DFT results

r²SCAN predicts that Co3Ni2AgAl15 [Cm] has a density of states within about 0.4 eV of the Fermi energy of 0.383 states/eV per atom, a spin polarization near EF of -13.57 % and a maximum atom-resolved spin moment of 0.964 Bohr magnetons.
HSE gives rhombohedral Cd2Zn2Se3Te [R3m, No. 160] a formation energy from the elements of -0.74 eV/atom.
r²SCAN+rVV10 predicts that Mo on the vanadium site (Mo_V) in cubic V2W [Fd-3m, No. 227] (1 in 16) has a density of states within about 0.4 eV of the Fermi energy of 0.693 states/eV per atom.
optB88-vdW gives neutral Hf on the Ir site (HfIr) in cubic ScHfIrPd [F-43m, No. 216] (32-atom cell) a density of states within about 0.4 eV of the Fermi energy of 0.790 states/eV per atom.
r²SCAN+SOC predicts that Cu on the Pd site (CuPd) (next to 8 Pd and 4 W) in tetragonal WPd7 [I4/mmm, No. 139] (7.14% Cu) has a density of states within about 0.4 eV of the Fermi energy of 0.766 states/eV per atom.
HSE gives tetragonal GdDyV2O8 [I-4m2, No. 119] (remark: doubtful: it includes the strain energy of another functional's geometry) a mixing energy relative to GdVO4 and DyVO4 in the I41/amd structure of 79.47 meV/atom.
GGA-PBEsol gives Co on the Si site (CoSi) in Mn5Si3-type pentaniobium trisilicide (1 in 12) a density of states within about 0.4 eV of the Fermi energy of 0.715 states/eV per atom.
rev-vdW-DF2 gives monoclinic Hf2SSe2Te [Pm, No. 6] (remark: doubtful) a density of states within about 0.4 eV of the Fermi energy of 0.148 states/eV per atom.
HSE gives a slab cut parallel to the (001) plane of MgYPd (about 13 Å thick (on the ordered crystal's own axes)) a WF of 3.08 eV.
HISS gives orthorhombic ordered Sb2Se1.5Te1.5(010) surface [Immm, No. 71] (6.0 Å film) a calculated band gap of 0.00 eV. Measurements on bulk Sb2Se1.5Te1.5 (alloy) find an optical gap of 0.09 eV (optical properties).
HSE predicts that the (010) surface plane of orthorhombic sodium peroxide (NaO) [Immm, No. 71] (4.8 Å film) has a surface energy of 0.44 J m⁻².
GGA-PBEsol predicts that monoclinic Lu3ScGe4 [Cm, No. 8] has a density of states within about 0.4 eV of the Fermi energy of 0.459 states/eV per atom, an isotropic shear modulus μ (Hill approximation) of 61.01 GPa, a polycrystalline Young's modulus (Hill) of 150.5 GPa, an ω_max(Γ) of the simulation cell of 239.4 1/cm, a mixing energy relative to ScGe and LuGe in the Cmcm structure of 6.454 meV/atom and a νH of 0.233.
SOGGA11-X gives As on the Se site (AsSe) (site 1 of 2) in monoclinic Mg3Se2Te [Cc, No. 9] (1 in 16) a calculated HOMO-LUMO energy gap ΔEHL of 2.717 eV, a total magnetization of the cell of 1 Bohr magnetons and a maximum atom-resolved spin moment of 0.342 Bohr magnetons.
r²SCAN+rVV10 predicts that Os on the Ru site (Os_Ru) in tetragonal V2Ru [I4/mmm, No. 139] (1 in 9) has an energy of substitution of -0.13 eV.
r²SCAN gives monoclinic MgBe2Se3(010) surface [Cc, No. 9] (17.3 Å film) an ionization energy of 6.05 eV.
GGA-PBEsol gives cubic Fr2Se [Fm-3m, No. 225] a volume of 49.9 Å³/atom.